Calculated properties

crystal  system  functional  remark  mean length of the stretching bonds [Å]
Q³ α-cristobalite SiO<sub>2</sub>(101) surface (4.9 SiOH nm⁻²)  band of the symmetric C-H stretch of CH3 bonded to O (one mode per cell) at the reacting site after the step O-H* + Hf(MeCp)2Me(OMe) → O-Hf(MeCp)Me(OMe)* + MeCpH, 1.6 nm² supercell  rev-vdW-DF2  the product may have lower forms  1.104